Simulation summary

crystal	system	theory	d_min(Nb-Nb) in the cluster [angstrom]	shortest bond length to surface Al [angstrom]	net spin magnetization of the cluster by Hirshfeld partitioning [μB]	metal–support adhesion energy of the whole cluster, with the free cluster held in its adsorbed shape (positive if bound) [eV]
Nb6 cluster on Al(111)	lowest heaped or upright form	r²SCAN+rVV10	2.45	2.62	0.5	12.57